{"compound": "α-Ge", "system": "Fe interstitial, at the measured lattice, charge +1, spin 3/2, about C3v symmetry, nucleus: Fe with 10 Ge at 2.52 to 2.92 Å, part of the defect and with the most spin", "method": "HSE06", "spin density integrated over the atom's Voronoi cell [electrons]": 2.870, "s-orbital spin population in the atom's PAW sphere [electrons]": 0.019, "p-projected spin magnetization within the atom's PAW sphere [electrons]": 0.016, "integrated d spin density inside the atomic PAW sphere [electrons]": 2.769}
{"compound": "amorphous indium gallium zinc oxide with an atomic ratio of In:Ga:Zn = 3:1:1", "system": "O atom (bonded to 2 In and 1 Ga; 3.86 Å from the defect) at interstitial H (charge +1; as a hydroxyl; nearest metals In at 2.4 Å, Zn at 2.6 Å, In at 2.6 Å, In at 2.9 Å and Ga at 3.0 Å)", "method": "LAK on r²SCAN geometries", "remark": "such values missed their lab check; a learned potential made the glass", "C_Q (e²qQ/h) of ¹⁷O [MHz]": 4.03}
{"compound": "reaction Ru(CH3)Cp(CO)2* → Ru(cyclo[CCHCHCHCH])(CH3)(CO)2* + H* on Ru(0001) precovered with 1.9 (Cp) per nm²", "system": "1.59 nm² cell", "method": "rev-vdW-DF2", "remark": "this method missed its lab check on clean surfaces' barriers", "E_a from the adsorbed reactant [eV]": 0.29, "E_TS − E(gas-phase reactant) [eV]": -2.57}
{"compound": "substitutional Ni on the Ru sublattice at the Σ7 (321)/[-111] STGB in CsCl-type RuAl", "system": "substituting for Ru 2.9 Å from the boundary plane, one solute atom per 1.00 nm²", "method": "r2SCAN", "remark": "not checked against measurements", "segregation energy E_seg (zero: solute substituting in bulk RuAl, negative: bound) [eV]": 0.14}
{"compound": "amorphous indium gallium zinc oxide with an atomic ratio of In:Ga:Zn = 1:3:6", "system": "O atom (bonded to 2 In and 2 Zn at 2.00 to 2.32 Å), defect-free, quenched sample 6", "method": "r²SCAN with semicore states", "remark": "such values missed their lab check; a learned potential made the glass", "C_Q (e²qQ/h) of ¹⁷O [MHz]": -2.84}
{"compound": "α-cristobalite SiO2(101) with 4.9 single silanols per nm²", "system": "band of the Si-O stretch of OH bonded to Si (mixed with the bend of OH bonded to Si; motion of the slab's own bonds; 6 modes per cell) at the reacting site before the step O-H* + SiMe3(NMe2) → O-SiMe3* + HNMe2, 1.6 nm² cell", "method": "r²SCAN+rVV10", "average interatomic distance in the bonds that stretch [angstrom]": 1.630, "interatomic force constant along the bond axis, from the Cartesian Hessian [eV/Å²]": 26.3, "band composition (share of the assigned motion) [%]": 54}
{"compound": "reaction H2* → 2 H* on Al/Sc-terminated Al3Sc(111) precovered with 4.3 N(CH3)2 per nm²", "system": "1.16 nm² cell", "method": "RPBE//rev-vdW-DF2", "remark": "it binds differently on the clean surface", "ΔE_a,app (covered − clean), with gas-phase reference states [eV]": 0.08}
{"compound": "Al substituting for Si at the (211) twin boundary in C11b WSi2", "system": "substituting for Si 2.0 Å from the boundary plane, one solute atom per 0.85 nm²", "method": "r2SCAN", "remark": "not checked against measurements", "segregation energy E_seg (zero: solute substituting in bulk WSi2, negative: bound) [eV]": 0.10}
{"compound": "c-In2O3", "system": "Os incorporated on the In sublattice, charge +1, spin 1, on the In site with 6 O at a mean 2.18 Å, about Ci symmetry, nucleus: Os with 6 O at 1.99 to 2.05 Å, part of the defect and with the most spin", "method": "HSE06", "remark": "transition-metal guests' couplings missed their lab check; the orbital term is left out, and may be large; the isotropic part lacks core polarization; in a test radical the isotropic part was over 25% off the all-electron value", "Os-189 anisotropic HFCC b (A∥ = a + 2b) [MHz]": 40.2}
{"compound": "SnO2 (rutile, P4₂/mnm, clean (110) surface)", "system": "ligand transfer O* + PF5 → O-PF4* + F*, which hands F to a top Sn atom (originally bonded to 5 O), 1.29 nm² cell", "method": "ωB97M-V//r²SCAN+rVV10", "remark": "not checked against measurements; sensitive to the slab's thickness", "pre-reaction adsorption energy, negative for a bound state [eV]": -1.88, "reaction energy relative to the separated reactants [eV]": -1.90}
{"compound": "Si DB (O_3 back-bonds) with added F, SiO2/Si(110) interface model 2", "system": "3.5 Å into the amorphous SiO2 from interface 1", "method": "HSE06", "remark": "one site in one model; the site was built around H, so may be tight; a lower structure may be missing; not checked against measurements", "E_bind(F) referenced to F interstitial 2.4 Å deep in a-SiO2, E_F = E_V of Si, positive for binding [eV]": 3.84, "E_b (>0 bound) vs. interstitial F at 2.4 Å in a-SiO2, E_F at Si mid-gap [eV]": 3.84, "binding energy of F referenced to interstitial F (2.4 Å into the amorphous SiO2), Fermi energy at the CBM of Si, positive = bound [eV]": 3.41}
{"compound": "surface reaction Hf(NH2)Br2_ads → Hf(NH2)Br_ads + Br_ads on HfN(100), Hf/N termination", "method": "RPBE//rev-vdW-DF2", "remark": "this method puts whole depositions too far uphill", "reaction energy with each species adsorbed separately [eV]": -0.23}